Computed values

We ran HISS on a Si dangling bond (backed by three O) with added O near the interface of SiO2 on Si(110) (4.3 Å into the a-SiO2 from interface 2) (remark: one site in one model; a lower structure may be missing; the same calculation in HSE06 missed its lab check) and found that its transition level above valence band of Si (0/-1) is 0.28 eV.